Relaxed structures from a DFT study of Si on Ge's site at the perfect screw dislocation in Ge (Fd-3m)

They can include metastable forms and reference structures, such as a clean host or a free molecule. Learned potentials proposed many of the starting structures, and made any amorphous part.

The defect in the dipole's cell (Ge575Si), relaxed in r2SCAN:
576
Lattice="21.2816 -19.7002 2.0054 20.7081 19.7002 -2.014 0 0 16.0607" pbc="T T T"
Ge 30.173 10.25 -1.005
Ge 27.839 9.478 -0.774
Ge 13.867 6.905 -0.658
Ge 13.872 9.363 -0.723
Ge 25.523 6.194 -0.562
Ge 16.189 10.207 -0.582
Ge 23.176 10.286 -0.567
Ge 25.487 13.589 -0.607
Ge 18.554 6.139 -0.487
Ge 20.869 6.983 -0.478
Ge 20.857 9.443 -0.522
Ge 16.187 12.668 -0.548
Ge 23.166 12.748 -0.515
Ge 18.502 13.508 -0.472
Ge 18.587 3.682 -0.341
Ge 18.476 15.967 -0.336
Ge 20.782 16.822 -0.313
Ge 20.718 19.278 -0.057
Ge 14.191 -0.474 0.05
Ge 16.448 0.38 -0.032
Ge 40.813 0.405 0.002
Ge 5.838 0.471 0.084
Ge 30.068 0.551 0.285
Ge 25.761 -3.661 0.419
Ge 14.116 -2.938 0.374
Ge 5.715 2.92 0.374
Ge 36.074 3.624 0.397
Ge 33.76 2.757 0.52
Ge 28.083 -2.814 0.569
Ge 8.048 3.67 0.63
Ge 11.826 -6.296 0.747
Ge 11.837 -3.876 0.668
Ge 8.047 6.15 0.733
Ge 30.462 -6.968 0.876
Ge 31.351 6.969 0.877
Ge 10.36 9.42 1.013
Ge 31.359 9.431 0.95
Ge 9.473 -6.989 1.083
Ge 10.361 6.953 1.092
Ge 32.773 -6.159 1.237
Ge 28.998 6.275 1.215
Ge 12.697 10.194 1.238
Ge 28.989 3.854 1.295
Ge 26.677 10.288 1.285
Ge 26.675 12.757 1.347
Ge 32.757 -3.674 1.37
Ge 7.064 -2.775 1.439
Ge 12.754 2.799 1.406
Ge 15.051 6.108 1.399
Ge 17.362 9.403 1.443
Ge 24.35 9.472 1.423
Ge 15.012 13.484 1.447
Ge 22.042 6.168 1.538
Ge 17.371 6.943 1.493
Ge 24.357 7.012 1.457
Ge 19.679 10.244 1.485
Ge 19.669 12.703 1.53
Ge 21.982 13.546 1.519
Ge 4.749 -3.642 1.562
Ge 35.1 -2.937 1.593
Ge 26.708 2.92 1.588
Ge 15.072 3.646 1.551
Ge 10.755 -0.568 1.674
Ge 19.761 2.858 1.703
Ge 22.067 3.708 1.678
Ge 21.949 16.004 1.663
Ge 34.988 -0.489 1.874
Ge 26.634 0.456 1.912
Ge 17.542 -0.453 2.037
Ge 24.376 -0.398 1.995
Ge 2.292 0.439 1.987
Ge 12.972 0.37 1.964
Ge 19.843 0.404 1.983
Ge 37.305 0.375 1.982
Ge 6.974 -0.341 2.115
Ge 20.04 -16.84 2.273
Ge 22.346 -15.983 2.296
Ge 22.238 -3.699 2.306
Ge 17.596 -2.91 2.279
Ge 22.322 -13.524 2.433
Ge 19.955 -7.001 2.44
Ge 15.288 -3.755 2.384
Ge 24.544 -2.844 2.351
Ge 37.256 2.823 2.353
Ge 4.544 3.741 2.387
Ge 17.657 -12.765 2.475
Ge 24.637 -12.683 2.511
Ge 17.648 -10.304 2.528
Ge 24.637 -10.221 2.546
Ge 19.966 -9.461 2.484
Ge 15.301 -6.213 2.523
Ge 22.27 -6.156 2.451
Ge 15.336 -13.608 2.567
Ge 26.961 -6.916 2.625
Ge 10.625 -2.893 2.614
Ge 12.985 -9.498 2.735
Ge 26.954 -9.376 2.688
Ge 12.989 -7.047 2.741
Ge 29.352 -3.641 2.712
Ge 32.547 3.639 2.656
Ge 29.3 -6.118 2.821
Ge 9.201 3.007 2.764
Ge 32.545 6.108 2.802
Ge 30.103 0.584 2.923
Ge 9.103 0.597 3.048
Ge 30.175 10.265 3.016
Ge 33.981 -7.053 3.237
Ge 8.299 -6.131 3.162
Ge 30.2 2.994 3.213
Ge 11.55 6.115 3.172
Ge 8.315 -3.656 3.282
Ge 11.553 3.643 3.316
Ge 27.845 7.018 3.286
Ge 13.864 9.4 3.3
Ge 27.845 9.478 3.272
Si 31.623 -2.901 3.366
Ge 13.873 6.934 3.365
Ge 16.19 10.215 3.434
Ge 23.172 10.277 3.446
Ge 25.484 13.577 3.395
Ge 18.547 6.131 3.525
Ge 25.523 6.2 3.462
Ge 20.863 6.977 3.533
Ge 20.854 9.436 3.49
Ge 16.18 12.674 3.467
Ge 23.165 12.737 3.497
Ge 18.495 13.516 3.546
Ge 36.282 -3.757 3.591
Ge 3.545 -2.838 3.631
Ge 16.264 2.819 3.619
Ge 25.541 3.743 3.59
Ge 38.589 -2.912 3.695
Ge 23.236 2.893 3.708
Ge 18.576 3.671 3.67
Ge 18.47 15.976 3.684
Ge 20.775 16.826 3.708
Ge 38.536 -0.454 3.934
Ge 27.972 -0.343 3.864
Ge 3.379 -0.393 3.985
Ge 21.005 -0.421 4.023
Ge 16.31 0.372 3.99
Ge 23.288 0.439 3.991
Ge 33.958 0.361 4.006
Ge 40.837 0.402 3.988
Ge 20.694 19.28 3.987
Ge 13.99 -0.49 4.099
Ge 5.637 0.459 4.066
Ge 23.522 -16.808 4.276
Ge 18.862 -16.028 4.317
Ge 18.765 -3.731 4.304
Ge 21.071 -2.876 4.281
Ge 31.751 -0.615 4.275
Ge 18.79 -6.19 4.441
Ge 25.751 -3.642 4.423
Ge 14.113 -2.938 4.388
Ge 5.713 2.922 4.391
Ge 36.063 3.639 4.426
Ge 18.833 -13.567 4.461
Ge 25.808 -13.502 4.521
Ge 21.15 -12.721 4.452
Ge 21.141 -10.26 4.494
Ge 23.461 -9.417 4.537
Ge 16.476 -7.03 4.518
Ge 23.454 -6.954 4.485
Ge 28.068 -2.777 4.544
Ge 14.165 -12.789 4.623
Ge 16.479 -9.49 4.552
Ge 25.774 -6.109 4.584
Ge 11.78 -3.688 4.644
Ge 33.743 2.792 4.568
Ge 28.129 -12.687 4.696
Ge 14.164 -10.333 4.692
Ge 28.13 -10.229 4.711
Ge 11.781 -6.168 4.748
Ge 7.992 3.859 4.686
Ge 8.001 6.28 4.764
Ge 30.468 -6.987 4.896
Ge 31.357 6.949 4.88
Ge 30.458 -9.447 4.968
Ge 10.364 9.429 5.029
Ge 31.356 9.416 4.959
Ge 9.467 -6.969 5.109
Ge 10.356 6.968 5.101
Ge 32.82 -6.29 5.226
Ge 29.042 6.147 5.241
Ge 32.811 -3.866 5.276
Ge 29.044 3.667 5.345
Ge 12.692 10.216 5.281
Ge 26.659 10.314 5.299
Ge 7.075 -2.817 5.42
Ge 15.05 6.092 5.412
Ge 24.344 9.472 5.439
Ge 26.658 12.77 5.367
Ge 12.764 2.761 5.453
Ge 17.37 6.938 5.509
Ge 24.348 7.012 5.474
Ge 17.363 9.4 5.456
Ge 19.682 10.242 5.498
Ge 19.673 12.703 5.54
Ge 15.014 13.486 5.471
Ge 21.99 13.549 5.53
Ge 4.756 -3.663 5.563
Ge 35.1 -2.94 5.593
Ge 26.711 2.92 5.603
Ge 15.081 3.624 5.571
Ge 22.033 6.172 5.552
Ge 9.072 0.55 5.689
Ge 19.753 2.859 5.713
Ge 22.059 3.714 5.689
Ge 21.96 16.01 5.674
Ge 35.184 -0.478 5.919
Ge 26.833 0.472 5.892
Ge 17.536 -0.456 6.002
Ge 6.857 -0.389 5.979
Ge 24.514 -0.39 6.003
Ge 19.819 0.404 5.971
Ge 37.442 0.374 6.003
Ge 12.855 0.325 6.129
Ge 2.287 0.436 6.056
Ge 20.047 -16.845 6.283
Ge 22.353 -15.994 6.307
Ge 22.251 -3.689 6.323
Ge 17.588 -2.911 6.285
Ge 22.327 -13.534 6.446
Ge 15.283 -3.761 6.402
Ge 24.565 -2.836 6.374
Ge 37.277 2.818 6.358
Ge 4.541 3.74 6.401
Ge 17.656 -12.758 6.494
Ge 24.642 -12.692 6.526
Ge 17.65 -10.297 6.545
Ge 19.968 -9.454 6.503
Ge 19.96 -6.995 6.459
Ge 15.301 -6.219 6.53
Ge 22.277 -6.149 6.469
Ge 15.337 -13.599 6.595
Ge 24.633 -10.233 6.56
Ge 26.95 -6.952 6.631
Ge 9.202 2.874 6.631
Ge 12.979 -9.498 6.718
Ge 26.958 -9.418 6.695
Ge 12.979 -7.037 6.704
Ge 29.269 -3.662 6.684
Ge 32.506 3.636 6.706
Ge 29.274 -6.134 6.825
Ge 10.627 -3.021 6.777
Ge 32.524 6.112 6.827
Ge 31.717 -0.621 6.93
Ge 30.173 10.25 7.025
Ge 10.726 -0.612 7.062
Ge 8.278 -6.127 7.188
Ge 31.622 -3.028 7.224
Ge 11.529 6.11 7.179
Ge 27.835 7.027 7.249
Ge 33.973 -7.025 7.3
Ge 8.276 -3.658 7.331
Ge 11.512 3.636 7.299
Ge 13.87 9.366 7.306
Ge 27.838 9.478 7.255
Ge 30.197 2.874 7.376
Ge 13.867 6.907 7.371
Ge 16.188 10.208 7.448
Ge 25.487 13.589 7.424
Ge 18.554 6.139 7.543
Ge 25.522 6.194 7.468
Ge 20.857 9.443 7.508
Ge 23.175 10.286 7.464
Ge 16.186 12.669 7.482
Ge 23.166 12.748 7.516
Ge 36.27 -3.758 7.6
Ge 3.566 -2.841 7.637
Ge 16.282 2.827 7.646
Ge 25.536 3.737 7.608
Ge 20.868 6.984 7.553
Ge 18.501 13.508 7.558
Ge 38.576 -2.91 7.718
Ge 23.228 2.892 7.714
Ge 18.587 3.682 7.689
Ge 18.473 15.967 7.693
Ge 20.78 16.822 7.716
Ge 33.845 0.32 7.869
Ge 38.529 -0.457 8.002
Ge 3.52 -0.393 8.007
Ge 20.982 -0.421 8.01
Ge 27.851 -0.388 8.028
Ge 16.448 0.381 7.999
Ge 23.283 0.435 7.956
Ge 40.811 0.404 8.032
Ge 20.717 19.277 7.973
Ge 14.191 -0.474 8.08
Ge 5.838 0.471 8.115
Ge 23.515 -16.806 8.302
Ge 18.872 -16.022 8.327
Ge 18.758 -3.726 8.315
Ge 21.065 -2.876 8.291
Ge 30.07 0.547 8.312
Ge 25.752 -3.664 8.445
Ge 14.116 -2.938 8.404
Ge 5.715 2.92 8.404
Ge 36.072 3.622 8.427
Ge 18.84 -13.565 8.472
Ge 25.81 -13.502 8.546
Ge 21.154 -12.721 8.462
Ge 21.143 -10.262 8.508
Ge 16.466 -7.03 8.535
Ge 23.452 -6.961 8.501
Ge 18.782 -6.186 8.455
Ge 33.758 2.755 8.549
Ge 14.148 -12.777 8.643
Ge 16.473 -9.49 8.568
Ge 23.46 -9.42 8.551
Ge 25.772 -6.126 8.596
Ge 28.069 -2.816 8.593
Ge 14.146 -10.308 8.705
Ge 11.837 -3.876 8.698
Ge 8.048 3.67 8.66
Ge 28.123 -12.666 8.764
Ge 28.126 -10.212 8.758
Ge 11.827 -6.296 8.777
Ge 8.046 6.15 8.764
Ge 30.461 -6.972 8.905
Ge 31.351 6.969 8.907
Ge 30.462 -9.439 8.984
Ge 10.36 9.421 9.043
Ge 31.359 9.431 8.981
Ge 9.473 -6.988 9.113
Ge 10.361 6.953 9.123
Ge 28.997 6.277 9.244
Ge 32.776 -6.17 9.262
Ge 28.987 3.857 9.322
Ge 12.696 10.194 9.269
Ge 26.677 10.288 9.315
Ge 32.774 -3.692 9.362
Ge 12.754 2.8 9.436
Ge 15.05 6.111 9.43
Ge 26.675 12.757 9.377
Ge 7.064 -2.775 9.469
Ge 17.371 6.944 9.523
Ge 24.357 7.012 9.487
Ge 17.361 9.404 9.473
Ge 24.35 9.472 9.453
Ge 19.679 10.245 9.515
Ge 15.012 13.484 9.478
Ge 21.981 13.546 9.549
Ge 4.749 -3.642 9.593
Ge 35.106 -2.939 9.618
Ge 26.707 2.92 9.618
Ge 15.071 3.648 9.582
Ge 22.042 6.168 9.568
Ge 19.667 12.703 9.56
Ge 10.755 -0.567 9.704
Ge 19.761 2.858 9.733
Ge 22.068 3.708 9.708
Ge 21.946 16.004 9.694
Ge 34.981 -0.49 9.903
Ge 26.633 0.456 9.943
Ge 24.375 -0.398 10.025
Ge 2.291 0.438 10.018
Ge 12.971 0.371 9.995
Ge 19.843 0.404 10.014
Ge 37.3 0.374 10.012
Ge 17.542 -0.453 10.068
Ge 6.974 -0.341 10.146
Ge 20.039 -16.841 10.303
Ge 22.345 -15.985 10.327
Ge 22.237 -3.699 10.336
Ge 17.597 -2.91 10.309
Ge 15.289 -3.755 10.414
Ge 24.542 -2.844 10.381
Ge 37.256 2.823 10.383
Ge 4.544 3.74 10.418
Ge 22.32 -13.526 10.463
Ge 17.656 -12.766 10.505
Ge 24.635 -12.686 10.541
Ge 19.965 -9.461 10.515
Ge 19.955 -7.001 10.47
Ge 22.269 -6.157 10.482
Ge 15.335 -13.609 10.597
Ge 17.647 -10.305 10.558
Ge 24.634 -10.225 10.576
Ge 15.302 -6.213 10.553
Ge 10.626 -2.893 10.644
Ge 26.95 -9.38 10.718
Ge 26.955 -6.922 10.654
Ge 29.311 -3.654 10.729
Ge 32.547 3.638 10.687
Ge 12.985 -9.498 10.765
Ge 12.989 -7.047 10.771
Ge 29.294 -6.127 10.848
Ge 9.201 3.007 10.794
Ge 32.545 6.108 10.832
Ge 30.099 0.592 10.957
Ge 30.175 10.265 11.047
Ge 9.103 0.597 11.078
Ge 8.299 -6.131 11.193
Ge 30.197 3.002 11.242
Ge 11.549 6.115 11.202
Ge 33.981 -7.052 11.268
Ge 8.315 -3.656 11.313
Ge 11.553 3.644 11.346
Ge 27.845 7.018 11.316
Ge 13.863 9.403 11.332
Ge 27.845 9.479 11.302
Ge 31.621 -2.893 11.395
Ge 13.872 6.936 11.396
Ge 25.484 13.576 11.425
Ge 25.523 6.201 11.492
Ge 20.854 9.436 11.52
Ge 16.189 10.216 11.465
Ge 23.172 10.277 11.476
Ge 16.18 12.675 11.498
Ge 23.164 12.738 11.527
Ge 36.28 -3.757 11.622
Ge 16.264 2.819 11.649
Ge 25.541 3.743 11.621
Ge 18.546 6.131 11.555
Ge 20.863 6.977 11.564
Ge 18.494 13.517 11.576
Ge 38.588 -2.912 11.725
Ge 3.543 -2.838 11.662
Ge 23.237 2.893 11.739
Ge 18.576 3.671 11.7
Ge 18.466 15.977 11.716
Ge 20.773 16.826 11.739
Ge 27.97 -0.344 11.894
Ge 38.534 -0.454 11.964
Ge 3.379 -0.393 12.015
Ge 16.31 0.372 12.02
Ge 23.288 0.439 12.022
Ge 33.966 0.37 12.04
Ge 40.835 0.402 12.018
Ge 20.694 19.281 12.017
Ge 13.991 -0.489 12.13
Ge 21.006 -0.421 12.053
Ge 5.637 0.459 12.097
Ge 23.521 -16.808 12.306
Ge 18.861 -16.028 12.347
Ge 18.766 -3.731 12.335
Ge 21.073 -2.877 12.312
Ge 31.751 -0.569 12.333
Ge 14.113 -2.938 12.418
Ge 5.712 2.922 12.421
Ge 18.833 -13.568 12.491
Ge 21.149 -12.721 12.482
Ge 21.141 -10.26 12.525
Ge 16.476 -7.03 12.548
Ge 23.453 -6.954 12.516
Ge 18.79 -6.19 12.472
Ge 25.744 -3.641 12.456
Ge 36.067 3.644 12.457
Ge 25.808 -13.503 12.552
Ge 16.48 -9.49 12.582
Ge 23.46 -9.417 12.568
Ge 25.773 -6.109 12.614
Ge 28.06 -2.777 12.575
Ge 33.748 2.799 12.6
Ge 14.166 -12.789 12.654
Ge 28.129 -12.687 12.727
Ge 14.164 -10.333 12.722
Ge 28.129 -10.229 12.742
Ge 11.78 -3.688 12.674
Ge 7.992 3.86 12.716
Ge 11.782 -6.168 12.778
Ge 8.002 6.28 12.795
Ge 30.466 -6.985 12.927
Ge 31.357 6.95 12.91
Ge 30.458 -9.446 12.998
Ge 31.357 9.416 12.99
Ge 9.467 -6.968 13.14
Ge 10.357 6.969 13.132
Ge 10.365 9.431 13.06
Ge 32.821 -6.296 13.262
Ge 32.83 -3.876 13.345
Ge 29.042 6.149 13.272
Ge 12.692 10.217 13.317
Ge 26.66 10.313 13.329
Ge 7.074 -2.817 13.45
Ge 29.044 3.669 13.376
Ge 15.05 6.092 13.442
Ge 26.658 12.769 13.397
Ge 12.765 2.76 13.483
Ge 17.37 6.937 13.539
Ge 24.348 7.012 13.504
Ge 17.363 9.4 13.487
Ge 24.344 9.472 13.47
Ge 19.682 10.242 13.528
Ge 15.014 13.487 13.504
Ge 4.755 -3.663 13.593
Ge 35.109 -2.939 13.632
Ge 26.711 2.92 13.634
Ge 15.081 3.624 13.601
Ge 22.034 6.172 13.582
Ge 19.673 12.703 13.571
Ge 21.99 13.55 13.56
Ge 9.072 0.55 13.719
Ge 19.753 2.859 13.744
Ge 22.059 3.714 13.719
Ge 21.96 16.01 13.704
Ge 26.834 0.472 13.923
Ge 17.536 -0.456 14.033
Ge 35.186 -0.476 13.954
Ge 6.856 -0.389 14.01
Ge 24.515 -0.389 14.035
Ge 19.819 0.404 14.001
Ge 37.444 0.376 14.035
Ge 2.287 0.436 14.086
Ge 12.855 0.325 14.159
Ge 20.047 -16.844 14.313
Ge 22.353 -15.994 14.337
Ge 17.588 -2.911 14.315
Ge 15.283 -3.761 14.432
Ge 22.252 -3.688 14.357
Ge 24.565 -2.835 14.41
Ge 37.278 2.82 14.388
Ge 4.541 3.741 14.431
Ge 22.327 -13.534 14.477
Ge 17.658 -12.755 14.524
Ge 19.97 -9.453 14.533
Ge 19.961 -6.994 14.49
Ge 22.278 -6.148 14.5
Ge 15.34 -13.595 14.625
Ge 24.642 -12.691 14.556
Ge 17.651 -10.295 14.576
Ge 24.634 -10.232 14.59
Ge 15.301 -6.219 14.56
Ge 12.979 -9.497 14.748
Ge 26.959 -9.416 14.726
Ge 12.979 -7.037 14.735
Ge 26.951 -6.95 14.662
Ge 29.274 -3.659 14.714
Ge 9.202 2.874 14.661
Ge 32.509 3.638 14.737
Ge 10.627 -3.021 14.808
Ge 29.274 -6.13 14.857
Ge 32.525 6.113 14.858
Ge 31.72 -0.615 14.975
Ge 10.726 -0.612 15.093
Ge 8.278 -6.127 15.218
Ge 11.529 6.109 15.209
Ge 33.973 -7.024 15.338
Ge 31.625 -3.024 15.273
Ge 11.512 3.635 15.329
Ge 27.836 7.026 15.281
Ge 8.276 -3.658 15.361
Ge 30.199 2.876 15.406
Ge 36.271 -3.757 15.639
Ge 25.536 3.737 15.639
Ge 3.566 -2.841 15.667
Ge 16.282 2.827 15.675
Ge 23.228 2.892 15.744
Ge 38.577 -2.909 15.754
Ge 33.85 0.323 15.905
Ge 38.532 -0.456 16.033
Ge 3.52 -0.393 16.037
Ge 20.982 -0.421 16.041
Ge 23.283 0.435 15.987
Ge 27.853 -0.388 16.059
Ge 23.515 -16.806 16.332
Ge 18.757 -3.726 16.346
Ge 21.064 -2.875 16.323
Ge 18.874 -16.021 16.357
Ge 18.841 -13.564 16.503
Ge 21.155 -12.72 16.492
Ge 21.145 -10.261 16.538
Ge 23.454 -6.959 16.532
Ge 18.782 -6.186 16.485
Ge 25.81 -13.501 16.576
Ge 16.474 -9.489 16.599
Ge 23.462 -9.419 16.582
Ge 16.466 -7.03 16.565
Ge 25.775 -6.123 16.628
Ge 14.149 -12.775 16.673
Ge 14.146 -10.307 16.735
Ge 28.124 -12.664 16.794
Ge 28.127 -10.21 16.788
Ge 30.463 -9.436 17.015
